Calculations on CaIr2GaAs (P4/nmm) with DFT (r2SCAN) yield a nearest neighbours (Ir–As) of 2.42 Å, a nearest neighbours (Ir–Ga) of 2.53 Å and a nearest neighbours (Ca–Ir) of 3.11 Å.
With r2SCAN+rVV10, we obtain for Cs2SnP2 (Ibam) an electron density of states mass of 3.6 m_e, an effective density of conduction states at 300 K of 1.7e+20 per cm³, a distance to the next conduction band of 0.00 eV, a hole mass of 1.2 m_e, a hole density of states mass of 1.2 m_e and an effective density of valence states at 300 K of 3.2e+19 per cm³.
Calculations on FeZrTaO6 (P42nm) with r2SCAN+U yield a mean electron mass of 12.00 electron masses.
With r2SCAN+rVV10, we obtain for CsDyZnTe3 (Cmcm) a nearest neighbours (Zn–Te) of 2.63 Å, a nearest neighbours (Dy–Te) of 3.06 Å and a nearest neighbours (Cs–Te) of 3.81 Å.
Calculations on Mg2NiAuN (P4/mmm) with hybrid DFT (HSE06) yield a calculated band gap of 0.00 eV.
With hybrid DFT (HSE06), we obtain for Au(AsF6)F (P21/c) a sizes of the largest moments within atomic spheres (Au) of 0.57 μB.
With DFT (r2SCAN), we obtain for ZrPt2In7 (I4/mmm) an interband ε2 (3 eV) of 17 and an interband ε2 (5 eV) of 6.5.
Calculations on Hf2Ru3In (P4/mmm) with DFT (r2SCAN) yield an interband ε2 (3 eV) of 18 and an interband ε2 (5 eV) of 11.
Calculations on Sc4SiSb (C2/c) with DFT (r2SCAN) yield a mean Bader basin volume (Sc) of 15.7 Å³, a mean Bader basin volume (Si) of 28.7 Å³ and a mean Bader basin volume (Sb) of 39.1 Å³.
Calculations on Ba2AuZn3Ge4 (P-4m2) with DFT (r2SCAN) yield a mean Bader basin volume (Ba) of 25.4 Å³, a mean Bader basin volume (Au) of 24.7 Å³, a mean Bader basin volume (Zn) of 16.9 Å³ and a mean Bader basin volume (Ge) of 23.2 Å³.
With DFT (r2SCAN), we obtain for Rb2K2RhO4 (C2/m) a nearest neighbours (Rh–O) of 1.91 Å, a nearest neighbours (K–O) of 2.73 Å and a nearest neighbours (Rb–O) of 2.78 Å.
With r2SCAN+rVV10, we obtain for NaSn2As2 (R-3m) an elastic constant (C11) of 82.9 GPa, an elastic constant (C12) of 50.0 GPa, an elastic constant (C13) of 17.1 GPa, an elastic constant (C33) of 56.8 GPa, an elastic constant (C44) of 8.0 GPa and an elastic constant (C14) of 11.8 GPa.